Relaxed structures from a DFT study of interstitial Si near the interface of HfO2/SiO2 on Si(001)

They can include metastable forms and reference structures, such as a clean host or a free molecule. Learned potentials proposed many of the starting structures, and made any amorphous part.

A periodic cell (H4Hf33O130Si123), relaxed in HSE06:
290
Lattice="10.8885 0 0 0 10.8885 0 1.0762 -0.3654 37.9438" pbc="T T T"
O 2.844 2.726 0.199
O 8.311 8.106 0.248
Si 4.024 3.846 0.325
Si 9.449 9.262 0.308
Si 2 7.061 0.398
Si 1.587 1.727 0.465
Si 7.181 6.974 0.519
Si 4.098 9.402 0.451
Si 7.495 1.782 0.6
Si 9.159 3.561 0.644
Si 2.818 0.052 1.649
Si 0.232 8.14 1.568
Si 8.47 0.01 1.746
Si 5.662 2.77 1.681
Si 3.014 5.463 1.737
Si 8.287 5.378 1.812
Si 5.62 8.196 1.766
Si 0.085 2.758 1.884
Si 4.259 1.374 3.002
Si 9.769 6.784 3.007
Si 1.517 9.524 3.016
Si 1.547 4.157 3.084
Si 4.33 6.798 3.141
Si 7.02 9.566 3.069
Si 9.77 1.286 3.215
Si 6.913 4.096 3.174
Si 5.613 0.018 4.397
Si 2.911 2.735 4.385
Si 8.333 2.698 4.447
Si 0.196 5.481 4.448
Si 2.898 8.181 4.393
Si 8.39 8.155 4.376
Si 5.628 5.459 4.541
Si 0.244 10.825 4.504
Si 1.591 1.363 5.789
Si 6.965 1.354 5.784
Si 4.234 4.074 5.803
Si 9.717 4.08 5.776
Si 1.552 6.838 5.781
Si 7.042 6.825 5.805
Si 4.268 9.531 5.766
Si 9.72 9.487 5.795
Si 8.347 -0.014 7.105
Si 5.618 2.72 7.13
Si 11.083 2.715 7.126
Si 2.892 5.464 7.127
Si 5.644 8.177 7.131
Si 2.933 0.005 7.153
Si 8.374 5.436 7.156
Si 11.077 8.148 7.156
Si 9.697 1.349 8.466
Si 4.296 1.367 8.507
Si 1.544 4.103 8.473
Si 6.979 4.069 8.485
Si 4.276 6.796 8.482
Si 9.727 6.794 8.52
Si 1.551 9.515 8.487
Si 7.013 9.533 8.486
Si 5.678 0.012 9.839
Si 11.034 -0.037 9.81
Si 8.323 2.693 9.836
Si 2.936 2.772 9.81
Si 5.629 5.429 9.845
Si 2.93 8.166 9.839
Si 11.077 5.427 9.858
Si 8.348 8.16 9.854
Si 1.541 1.37 11.038
Si 4.298 4.083 11.247
Si 9.661 4.076 11.167
Si 1.56 6.8 11.189
Si 6.974 6.797 11.197
Si 4.343 9.523 11.162
Si 9.68 9.519 11.24
Si 6.999 1.341 11.263
Si 2.961 0.083 12.35
Si 11.034 2.642 12.39
Si 11.081 8.15 12.541
Si 5.652 2.707 12.636
Si 8.323 5.446 12.553
Si 2.938 5.487 12.565
Si 5.665 8.167 12.589
Si 8.297 -0.061 12.661
Si 1.501 4.016 13.673
Si 1.659 9.593 13.66
Si 4.248 1.292 13.909
Si 9.754 1.31 13.872
Si 9.71 6.803 13.915
Si 6.998 4.095 13.997
Si 4.236 6.892 13.981
Si 6.973 9.461 14.121
Si 2.576 2.486 15.037
Si 10.916 5.16 15.037
Si 0.528 0.155 15.064
Si 3.251 8.735 15.13
Si 8.713 2.941 15.162
Si 5.057 10.366 15.195
Si 5.826 5.745 15.251
Si 8.202 7.832 15.435
O 1.525 1.348 15.568
O 9.828 4.057 15.637
O 7.023 6.748 15.717
H 0.825 5.77 16.121
O 2.983 3.321 16.369
O 11.117 10.153 16.411
O 8.188 2.171 16.509
H 5.324 -0.111 16.604
O 5.074 5.38 16.649
O 2.427 8.568 16.569
O 8.835 8.086 16.939
Si 1.217 9.296 17.385
O 6.467 3.553 17.831
Si 2.554 3.381 17.924
O 9.981 5.898 17.91
Si 7.849 2.726 17.986
O 1.044 3.999 18.082
Si 5.294 4.639 18.053
Si 9.745 7.482 18.148
O 11.186 8.205 18.133
O 2.608 1.891 18.512
O 9.198 3.487 18.507
O 1.894 10.253 18.483
O 3.818 4.19 18.58
Si 10.472 4.519 18.618
O 7.424 1.556 18.991
O 5.95 5.591 19.198
Si 1.979 0.697 19.375
O 9.033 7.695 19.614
O 11.374 1.205 19.802
O 6.571 10.174 20.028
O 10.675 4.839 20.18
Si 7.449 0.634 20.3
O 9.028 0.321 20.547
O 2.856 0.386 20.684
Si 6.322 5.27 20.733
Si 10.354 1.079 21.026
O 7.793 4.777 21.168
Si 9.252 8.029 21.195
Hf 5.944 8.828 21.298
O 5.261 4.241 21.364
O 6.2 6.727 21.447
O 10.393 9.059 21.46
O 2.994 3.05 21.589
O 3.139 5.788 21.57
O 6.941 1.325 21.666
O 10.017 2.503 21.795
Hf 9.721 4.535 21.81
O 4.047 8.303 21.9
O 7.832 8.503 21.931
Si 3.791 4.354 21.999
O 9.428 6.678 22.152
O 1.491 7.81 22.23
O 11.101 0.406 22.311
Si 2.924 7.191 22.335
Hf 2.952 1.209 22.469
O 5.618 10.088 22.787
Hf 11.44 9.37 23.144
O 11.227 4.809 23.185
Hf 7.463 6.58 23.178
O 1.576 2.163 23.524
O 2.597 10.191 23.453
Hf 6.61 0.842 23.552
O 4.618 1.673 23.576
O 3.72 4.471 23.676
O 6.368 4.996 23.783
Hf 10.481 1.736 23.944
O 8.769 4.995 23.903
O 8.447 2.146 23.982
O 3.284 7.104 23.983
O 5.823 7.588 24.038
Hf 4.256 9.123 24.045
Hf 1.801 3.996 24.395
Hf 10.369 6.184 24.611
Si 8.89 9.332 24.552
O 8.5 7.625 24.683
O 11.432 7.947 24.718
O 10.966 0.058 24.833
O 7.455 10.225 24.766
Hf 7.471 3.681 25.017
Hf 4.98 5.911 24.982
O 4.734 -0.172 25.389
O 6.514 1.785 25.383
O 11.035 3.055 25.383
O 1.212 5.566 25.503
Hf 4.509 2.236 25.638
O 2.7 3.048 25.945
O 5.482 3.993 25.875
O 3.627 8.616 25.944
Hf 2.083 7.306 26.115
O 9.312 9.338 26.202
O 6.68 6.241 26.326
O 9.689 6.017 26.424
O 3.648 5.927 26.47
Hf 6.38 -0.195 26.797
Hf 10.873 10.521 26.839
O 7.915 3.745 26.928
Hf 8.398 7.507 26.942
O 1.795 0.765 26.991
O 1.407 9.073 27.059
Hf 3.355 10.26 27.134
O 10.081 1.447 27.193
Hf 1.012 2.655 27.304
O 4.665 1.22 27.398
O 7.027 8.939 27.581
Hf 6.53 4.996 27.955
O 7.207 1.15 28.094
O 1.974 6.878 28.151
O 10.054 7.714 28.223
O 10.361 3.914 28.253
Hf 8.831 2.464 28.36
O 2.237 3.832 28.403
O 4.925 3.878 28.567
Hf 3.455 5.498 28.564
O 8.079 6.113 28.619
O 5.217 6.602 28.747
O 10.672 10.269 28.889
Hf 10.007 5.773 28.986
Hf 0.869 8.45 29.1
O 2.885 9.679 29.063
Hf 5.593 1.958 29.229
Hf 5.687 8.605 29.205
O 0.934 1.881 29.425
O 7.294 3.45 29.44
O 5.475 -0.147 29.791
O 3.723 1.617 29.96
O 9.244 1.862 30.258
Hf 2.345 3.027 30.283
O 11.198 6.835 30.268
O 7.307 8.377 30.261
O 2.958 5.131 30.439
Hf 10.879 0.469 30.608
Hf 3.694 10.5 30.671
O 9.553 4.68 30.855
O 4.545 8.639 30.965
O 11.714 9.354 30.962
O 5.841 2.562 31.299
Hf 7.914 3.228 31.428
O 1.912 0.861 31.662
O 1.061 3.767 31.73
Si 7.672 8.455 31.818
Si 10.581 4.538 32.095
O 7.099 4.922 32.12
O 9.141 7.879 32.07
O 3.479 3.409 32.153
Hf 11.119 7.876 32.221
O 9.869 0.132 32.307
O 2.42 7.252 32.277
O 7.457 9.97 32.332
Hf 2.532 5.24 32.513
Si 4.81 2.619 32.557
O 7.803 1.716 32.67
O 6.53 7.596 32.691
O 11.213 5.846 32.776
O 3.179 9.857 32.77
O 4.219 1.118 32.863
Hf 4.101 7.987 32.94
Si 8.396 0.25 32.952
O 4.752 5.974 32.962
Si 2.698 0.484 33.055
Si 6.403 5.973 33.09
O 9.779 3.587 33.159
O 5.42 3.292 33.905
O 11.128 8.77 33.984
O 1.893 0.801 34.375
O 2.478 5.247 34.467
O 7.193 5.892 34.517
O 8.246 0.067 34.575
Si 9.975 3.437 34.816
O 3.473 7.662 34.829
O 11.505 2.902 35.163
O 8.791 2.49 35.326
O 9.276 7.456 35.298
O 3.479 2.519 35.391
Si 5.103 2.78 35.429
O 9.6 4.903 35.365
Si 10.754 8.16 35.416
Si 1.943 1.962 35.512
Si 8.468 6.074 35.513
Si 2.493 6.517 35.46
Si 7.803 1.227 35.602
O 6.192 1.559 35.572
O 11.873 7.048 35.748
O 5.428 3.785 36.67
O 10.787 9.23 36.665
O 2.887 5.93 36.927
O 1.855 1.255 36.964
O 7.822 6.024 37.002
O 8.139 0.761 37.102
H 5.82 9.608 37.184
H 10.722 3.615 37.261
O 4.081 7.914 37.938

A periodic cell (H4Hf33O130Si123), relaxed in HSE06:
290
Lattice="10.8885 0 0 0 10.8885 0 1.0762 -0.3654 37.9438" pbc="T T T"
O 2.846 2.725 0.194
Si 4.02 3.853 0.321
O 8.318 8.103 0.256
Si 9.447 9.268 0.31
Si 2.001 7.068 0.397
Si 4.107 9.4 0.444
Si 1.586 1.729 0.46
Si 7.184 6.978 0.534
Si 7.494 1.789 0.596
Si 9.165 3.567 0.641
Si 2.829 0.055 1.639
Si 0.241 8.154 1.566
Si 8.475 0.021 1.744
Si 5.668 2.784 1.677
Si 3.02 5.471 1.734
Si 8.3 5.384 1.817
Si 5.628 8.207 1.773
Si 0.093 2.767 1.882
Si 4.272 1.379 2.994
Si 9.786 6.792 3.006
Si 1.533 9.532 3.013
Si 1.56 4.163 3.082
Si 4.342 6.802 3.14
Si 7.033 9.575 3.071
Si 9.784 1.292 3.212
Si 6.926 4.102 3.174
Si 5.631 0.031 4.395
Si 2.93 2.743 4.38
Si 8.352 2.706 4.445
Si 0.216 5.492 4.446
Si 2.917 8.19 4.39
Si 8.41 8.165 4.374
Si 5.648 5.469 4.54
Si 0.264 10.836 4.5
Si 1.614 1.372 5.786
Si 6.989 1.363 5.782
Si 4.257 4.082 5.799
Si 9.74 4.089 5.771
Si 1.577 6.846 5.778
Si 7.066 6.834 5.802
Si 4.292 9.54 5.762
Si 9.745 9.496 5.792
Si 2.961 0.017 7.149
Si 8.376 -0.002 7.101
Si 0.224 2.727 7.122
Si 5.646 2.732 7.126
Si 2.922 5.476 7.123
Si 5.673 8.19 7.127
Si 8.403 5.447 7.152
Si 0.219 8.16 7.152
Si 4.33 1.375 8.502
Si 9.73 1.36 8.463
Si 1.577 4.114 8.467
Si 7.012 4.08 8.48
Si 4.31 6.808 8.479
Si 9.762 6.804 8.514
Si 1.586 9.525 8.484
Si 7.047 9.543 8.481
Si 5.718 0.024 9.834
Si 11.072 -0.025 9.805
Si 8.36 2.707 9.832
Si 2.976 2.786 9.801
Si 5.669 5.444 9.84
Si 2.97 8.181 9.838
Si 8.389 8.173 9.847
Si 11.118 5.441 9.853
Si 1.585 1.382 11.027
Si 4.34 4.095 11.238
Si 9.703 4.09 11.159
Si 1.602 6.813 11.185
Si 7.021 6.811 11.191
Si 4.39 9.536 11.161
Si 9.723 9.528 11.235
Si 7.042 1.352 11.26
Si 3.01 0.103 12.34
Si 11.078 2.654 12.374
Si 11.126 8.164 12.54
Si 5.699 2.724 12.628
Si 2.988 5.502 12.557
Si 8.377 5.468 12.55
Si 5.723 8.182 12.588
Si 8.345 -0.051 12.658
Si 1.716 9.604 13.646
Si 1.546 4.03 13.652
Si 4.299 1.311 13.902
Si 9.811 1.317 13.86
Si 9.764 6.819 13.926
Si 7.058 4.107 13.983
Si 4.302 6.896 13.972
Si 7.037 9.47 14.13
Si 2.621 2.507 15.018
Si 10.97 5.165 15.031
Si 0.589 0.165 15.054
Si 8.769 2.947 15.144
Si 3.323 8.745 15.101
Si 5.897 5.753 15.245
Si 5.115 10.383 15.182
Si 8.268 7.843 15.468
O 1.578 1.366 15.556
O 9.879 4.064 15.628
O 7.082 6.761 15.735
H 0.879 5.764 16.122
O 3.005 3.372 16.338
O 11.194 10.16 16.403
O 8.24 2.166 16.481
O 2.511 8.572 16.541
H 5.365 -0.099 16.595
O 5.147 5.355 16.634
O 8.903 8.083 16.98
Si 1.31 9.303 17.361
O 6.486 3.481 17.826
Si 2.599 3.394 17.901
O 10.055 5.905 17.937
Si 7.899 2.702 17.964
Si 5.345 4.604 18.034
O 1.087 3.991 18.101
O 11.295 8.201 18.109
Si 9.852 7.491 18.17
O 2.699 1.889 18.442
O 9.227 3.5 18.478
O 1.994 10.249 18.461
O 3.859 4.2 18.561
Si 10.512 4.509 18.63
O 7.545 1.516 18.972
O 6.017 5.541 19.177
Si 2.089 0.708 19.332
O 0.589 1.222 19.742
O 9.24 7.734 19.675
O 6.686 10.149 19.997
O 10.675 4.787 20.203
Si 7.583 0.59 20.279
O 9.171 0.263 20.503
O 2.98 0.408 20.632
Si 6.304 5.234 20.731
Si 10.488 1.043 20.983
O 7.783 4.801 21.222
Hf 5.971 8.815 21.242
O 5.254 4.181 21.342
Si 9.311 7.985 21.276
O 6.128 6.683 21.431
O 7.093 1.305 21.64
O 2.951 3.063 21.583
O 3.204 5.798 21.58
O 10.076 2.425 21.797
Hf 9.717 4.46 21.829
O 10.283 9.079 21.825
O 4.116 8.328 21.895
O 7.82 8.362 21.868
Si 3.789 4.337 22
O 1.583 7.835 22.115
O 11.34 0.399 22.222
O 9.507 6.618 22.195
Si 3.014 7.215 22.329
Hf 3.006 1.207 22.441
O 5.73 10.08 22.73
Hf 7.434 6.52 23.125
Hf 0.831 9.381 23.15
O 11.22 4.753 23.172
O 2.75 10.158 23.4
Hf 6.781 0.793 23.52
O 4.68 1.635 23.51
O 1.637 2.112 23.585
O 3.704 4.441 23.681
O 6.348 4.932 23.787
Hf 10.526 1.657 23.902
O 8.749 4.978 23.876
O 8.498 2.145 23.974
O 3.294 7.133 23.983
O 5.801 7.49 23.991
Hf 4.453 9.151 24.144
Hf 1.782 3.969 24.424
Hf 10.351 6.239 24.487
O 8.422 7.782 24.534
O 11.432 7.992 24.646
Si 8.257 9.506 24.626
O 10.909 -0.101 24.719
Hf 7.465 3.643 25.007
Hf 4.954 5.856 24.972
O 6.644 9.826 25.1
O 6.516 1.734 25.335
O 11.019 2.991 25.358
O 4.391 -0.02 25.478
O 1.147 5.593 25.458
Hf 4.484 2.163 25.595
O 5.49 3.966 25.915
O 2.688 3.024 25.968
O 3.617 8.606 25.968
Hf 2.067 7.302 26.092
O 9.558 6.096 26.241
O 9.001 9.493 26.156
O 6.611 6.276 26.314
O 3.593 5.889 26.452
Hf 10.717 10.49 26.789
O 7.897 3.745 26.918
Hf 8.302 7.509 26.904
Hf 6.175 -0.252 26.975
O 1.63 0.742 26.951
O 1.304 9.066 27.006
Hf 3.195 10.26 27.124
O 9.988 1.437 27.15
Hf 0.948 2.633 27.298
O 4.605 1.268 27.456
O 6.935 8.912 27.728
Hf 6.46 4.957 27.904
O 7.148 1.167 28.141
O 1.954 6.913 28.138
O 9.995 7.689 28.146
O 10.3 3.943 28.242
Hf 8.761 2.45 28.358
O 2.171 3.816 28.403
O 4.862 3.88 28.585
Hf 3.385 5.479 28.556
O 8.01 6.114 28.558
O 5.16 6.55 28.759
O 10.571 10.26 28.847
Hf 9.912 5.769 29.012
Hf 11.678 8.459 29.076
O 2.696 9.73 29.096
Hf 5.532 1.982 29.233
Hf 5.647 8.493 29.285
O 0.87 1.868 29.407
O 7.245 3.481 29.436
O 5.413 -0.189 29.731
O 3.673 1.616 29.993
O 9.189 1.874 30.26
Hf 2.278 3.016 30.285
O 11.109 6.854 30.253
O 2.879 5.125 30.436
O 7.244 8.26 30.361
Hf 10.806 0.458 30.588
Hf 3.635 10.494 30.646
O 9.487 4.69 30.869
O 11.588 9.352 30.949
O 4.459 8.623 30.975
O 5.785 2.581 31.307
Hf 7.845 3.243 31.43
O 1.842 0.857 31.653
O 0.995 3.754 31.728
Si 7.615 8.431 31.906
Si 10.524 4.531 32.102
O 7.043 4.941 32.142
O 3.417 3.411 32.16
O 9.08 7.856 32.169
Hf 11.062 7.877 32.228
O 9.811 0.14 32.301
O 2.357 7.252 32.283
O 7.404 9.969 32.344
Hf 2.472 5.238 32.513
Si 4.75 2.622 32.56
O 7.745 1.722 32.667
O 11.165 5.841 32.766
O 6.452 7.611 32.788
O 3.115 9.859 32.76
O 4.162 1.12 32.861
Si 8.343 0.26 32.952
Si 2.638 0.488 33.042
O 4.686 5.971 32.979
Hf 4.032 7.991 32.965
Si 6.336 5.968 33.133
O 9.727 3.589 33.172
O 5.373 3.292 33.905
O 11.1 8.762 33.995
O 1.849 0.808 34.372
O 2.415 5.246 34.471
O 8.206 0.078 34.576
O 7.14 5.871 34.553
Si 9.935 3.44 34.826
O 3.402 7.665 34.844
O 11.464 2.901 35.171
O 8.749 2.499 35.339
O 9.227 7.462 35.309
O 3.442 2.526 35.394
Si 5.066 2.784 35.431
O 9.567 4.908 35.375
Si 10.71 8.157 35.425
Si 1.908 1.964 35.513
Si 8.428 6.072 35.529
Si 2.433 6.509 35.472
Si 7.765 1.232 35.61
O 6.154 1.562 35.58
O 11.814 7.032 35.771
O 5.405 3.797 36.663
O 10.761 9.239 36.664
O 2.855 5.931 36.934
O 1.838 1.256 36.968
O 7.802 6.024 37.026
O 8.114 0.763 37.107
H 5.833 9.601 37.177
H 10.729 3.631 37.262
O 4.098 7.904 37.928

A periodic cell (H4Hf33O130Si122), relaxed in r2SCAN:
289
Lattice="10.8885 0 0 0 10.8885 0 1.0762 -0.3654 37.9438" pbc="T T T"
O 2.859 2.745 0.138
O 8.319 8.117 0.168
Si 9.466 9.27 0.239
Si 4.046 3.862 0.263
Si 1.606 1.738 0.419
Si 2.022 7.068 0.364
Si 4.116 9.411 0.404
Si 7.195 6.979 0.459
Si 7.517 1.794 0.563
Si 9.187 3.58 0.589
Si 0.249 8.158 1.522
Si 2.841 0.066 1.609
Si 5.683 2.791 1.637
Si 8.501 0.024 1.704
Si 3.046 5.477 1.7
Si 5.643 8.209 1.722
Si 0.11 2.778 1.842
Si 8.31 5.396 1.765
Si 4.281 1.395 2.966
Si 9.786 6.806 2.972
Si 1.535 9.543 2.981
Si 7.043 9.584 3.03
Si 6.934 4.119 3.137
Si 1.571 4.177 3.051
Si 4.353 6.819 3.111
Si 9.794 1.307 3.181
Si 5.639 0.042 4.368
Si 8.356 2.723 4.421
Si 2.935 2.758 4.36
Si 0.22 5.508 4.418
Si 2.92 8.204 4.367
Si 8.412 8.18 4.351
Si 0.268 -0.037 4.479
Si 5.655 5.483 4.516
Si 4.29 9.56 5.745
Si 1.614 1.391 5.773
Si 6.987 1.383 5.765
Si 4.257 4.102 5.785
Si 9.739 4.11 5.755
Si 1.572 6.865 5.763
Si 7.065 6.854 5.788
Si 9.742 9.516 5.778
Si 2.958 0.037 7.143
Si 8.37 0.019 7.095
Si 0.219 2.748 7.114
Si 5.64 2.749 7.121
Si 2.916 5.495 7.116
Si 8.4 5.468 7.146
Si 0.212 8.18 7.146
Si 5.667 8.21 7.12
Si 4.319 1.398 8.509
Si 9.72 1.385 8.462
Si 1.567 4.139 8.471
Si 7 4.105 8.48
Si 4.298 6.833 8.479
Si 9.75 6.83 8.52
Si 1.574 9.551 8.484
Si 7.033 9.57 8.483
Si 11.06 0.003 9.815
Si 8.345 2.732 9.836
Si 2.958 2.809 9.815
Si 5.653 5.47 9.848
Si 2.955 8.207 9.846
Si 5.701 0.043 9.853
Si 11.105 5.467 9.867
Si 8.372 8.203 9.858
Si 1.563 1.411 11.055
Si 9.681 4.117 11.174
Si 1.587 6.847 11.205
Si 6.994 6.846 11.207
Si 4.363 9.559 11.191
Si 7.026 1.382 11.274
Si 4.318 4.127 11.255
Si 9.704 9.563 11.253
Si 2.983 0.129 12.38
Si 11.047 2.683 12.407
Si 5.676 2.754 12.645
Si 2.967 5.535 12.589
Si 8.351 5.504 12.562
Si 5.686 8.196 12.63
Si 11.109 8.202 12.565
Si 8.326 -0.015 12.687
Si 1.508 4.073 13.679
Si 1.681 9.643 13.702
Si 4.276 1.352 13.936
Si 9.777 1.36 13.913
Si 9.734 6.858 13.941
Si 7.021 4.156 13.997
Si 4.264 6.916 14.047
Si 6.999 9.509 14.156
Si 2.6 2.566 15.045
Si 0.562 0.216 15.117
Si 10.936 5.213 15.069
Si 8.719 3.01 15.173
Si 3.278 8.78 15.171
Si 5.081 10.423 15.232
Si 5.867 5.766 15.325
Si 8.235 7.882 15.479
O 1.563 1.421 15.601
O 9.84 4.116 15.671
O 7.057 6.793 15.766
H 0.834 5.825 16.162
O 2.985 3.464 16.35
O 8.118 2.267 16.496
O 11.17 10.231 16.483
H 5.347 -0.052 16.641
O 2.458 8.61 16.614
O 5.196 5.351 16.75
O 8.877 8.132 16.985
Si 1.264 9.349 17.446
Si 2.555 3.458 17.91
Si 7.873 2.714 18.029
O 9.992 5.956 18.035
O 6.445 3.482 18.073
O 1.048 4.06 18.115
Si 5.315 4.634 18.183
Si 9.774 7.55 18.217
O 11.224 8.262 18.193
O 2.634 1.932 18.401
O 9.218 3.506 18.494
O 3.799 4.231 18.633
O 1.966 10.279 18.559
Si 10.472 4.541 18.687
O 7.637 1.412 18.926
Si 2.045 0.789 19.353
O 5.894 5.591 19.359
O 9.067 7.839 19.678
O 11.428 1.297 19.756
O 6.709 10.119 20.069
Si 7.596 0.585 20.3
O 10.655 4.753 20.269
O 9.17 0.255 20.635
O 2.958 0.617 20.669
Si 6.333 5.217 20.878
Si 10.508 1.043 21.045
O 7.772 4.541 21.114
Si 9.218 8.015 21.287
Hf 6.033 8.85 21.392
O 5.242 4.159 21.508
O 7.032 1.375 21.58
O 6.317 6.685 21.594
O 3.254 5.808 21.773
O 10.314 9.018 21.777
O 10.127 2.399 21.913
Hf 9.636 4.451 21.875
O 4.174 8.326 21.967
O 2.743 3.232 22.113
O 9.31 6.585 22.084
O 1.642 7.881 22.122
O 7.864 8.544 22.102
O 11.433 0.343 22.2
Si 3.846 4.383 22.253
Si 3.048 7.26 22.419
Hf 2.804 1.126 22.565
O 5.645 10.166 22.84
O 11.196 4.859 23.172
Hf 0.737 9.311 23.19
Hf 7.576 6.736 23.403
Hf 6.618 1.003 23.492
O 2.681 10.157 23.521
O 4.461 1.611 23.667
O 1.475 1.941 23.795
O 8.435 2.365 23.91
O 3.843 4.492 23.94
O 6.384 5.113 23.857
Hf 10.354 1.644 24.008
O 8.795 5.025 23.952
O 3.354 7.218 24.085
Hf 1.742 3.915 24.212
Hf 4.395 9.2 24.217
O 5.896 7.733 24.256
O 7.638 -0.217 24.614
O 11.463 7.842 24.595
O 10.683 -0.215 24.692
Hf 10.381 6.099 24.765
O 8.739 7.492 24.858
Hf 7.487 3.802 25.046
Hf 5.01 6.012 25.084
O 6.429 2.043 25.259
O 10.904 3.106 25.324
O 1.336 5.509 25.465
Hf 4.46 2.522 25.575
O 5.083 10.526 25.661
O 2.571 3.093 25.919
O 5.465 4.169 26.092
Hf 2.033 7.324 26.114
O 3.382 8.877 26.061
O 6.754 6.212 26.36
Hf 7.002 10.561 26.477
O 3.71 6.137 26.579
O 9.826 5.991 26.674
O 8.811 9.592 26.694
Hf 10.636 10.401 26.746
O 1.705 0.64 26.882
Hf 8.353 7.547 26.895
O 9.993 1.422 27.025
O 7.934 3.738 26.962
O 0.877 8.798 26.951
Hf 0.965 2.605 27.206
Hf 3.447 10.536 27.235
O 4.414 1.512 27.301
O 6.587 8.731 27.395
O 7.137 1.086 27.974
Hf 6.485 4.936 27.986
O 1.81 6.777 28.143
O 10.362 3.794 28.235
Hf 8.821 2.419 28.305
O 2.22 3.724 28.381
O 9.77 7.744 28.374
Hf 3.314 5.44 28.541
O 4.849 3.802 28.67
O 7.985 6.024 28.701
O 5.155 6.449 28.84
O 2.483 9.594 28.815
Hf 9.936 5.728 28.891
O 4.864 10.278 28.87
O 10.547 10.274 28.891
Hf 11.57 8.4 29.013
Hf 5.505 1.953 29.061
Hf 5.697 8.363 29.195
O 0.961 1.77 29.368
O 7.242 3.343 29.382
O 3.751 1.369 29.968
O 9.221 1.798 30.218
O 11.11 6.79 30.239
O 7.292 8.413 30.249
Hf 2.37 2.897 30.253
O 2.892 5.079 30.422
Hf 3.29 10.24 30.475
Hf 10.827 0.443 30.557
O 9.531 4.579 30.797
O 4.456 8.635 30.863
O 0.993 9.325 30.907
O 5.835 2.398 31.222
Hf 7.886 3.158 31.367
O 1.92 0.829 31.625
O 1.061 3.653 31.672
Si 7.676 8.434 31.817
Si 10.58 4.451 32.018
O 7.05 4.857 32.035
O 9.152 7.876 32.042
O 3.516 3.331 32.079
Hf 11.153 7.806 32.143
O 2.423 7.179 32.233
O 9.852 0.042 32.275
O 7.415 9.942 32.335
Si 4.839 2.523 32.514
Hf 2.535 5.15 32.48
O 6.506 7.543 32.616
O 7.811 1.678 32.656
O 11.228 5.766 32.698
O 3.135 9.793 32.707
Si 8.393 0.208 32.944
O 4.729 5.925 32.921
Hf 4.07 7.944 32.926
Si 2.732 0.442 33.015
O 4.245 1.072 32.956
Si 6.384 5.91 33.028
O 9.777 3.531 33.112
O 5.45 3.268 33.836
O 11.17 8.698 33.913
O 1.902 0.762 34.33
O 2.47 5.194 34.44
O 7.201 5.846 34.443
O 8.258 0.033 34.568
Si 9.98 3.409 34.766
O 3.445 7.62 34.789
O 11.512 2.875 35.108
O 9.267 7.443 35.222
O 3.485 2.521 35.337
O 8.791 2.475 35.299
O 9.614 4.887 35.303
Si 5.113 2.772 35.368
Si 8.472 6.05 35.449
Si 2.469 6.464 35.435
Si 10.756 8.127 35.353
O 6.194 1.543 35.537
Si 1.956 1.937 35.456
Si 7.805 1.21 35.579
O 11.848 6.992 35.721
O 5.444 3.795 36.6
O 10.801 9.221 36.586
O 1.87 1.245 36.92
O 2.895 5.908 36.902
O 7.828 6.016 36.943
O 8.143 0.745 37.08
H 5.839 9.618 37.137
H 10.758 3.639 37.21
O 4.104 7.916 37.873
